crystal	system	method	remark	log10 permeability in mol/(m s Pa) at 25 °C (dilute-gas limit, median of 5 cells)	log10 permeability in mol/(m s Pa) at 200 °C (dilute-gas limit, median of 5 cells)	log10 permeability in mol/(m s Pa) at 400 °C (dilute-gas limit, median of 5 cells)
non-crystalline Sc2O3	one Kr atom	transition-state theory on r2SCAN+rVV10	not checked against measurements; a learned potential made the glass; uncertain by an order of magnitude or more; a real film may be far more permeable; in some cells a lower path may be missing, or counted from a lower form of the glass, or one of the path's saddles is unconfirmed, so the barrier may be too low	-113.8	-77.0	-58.4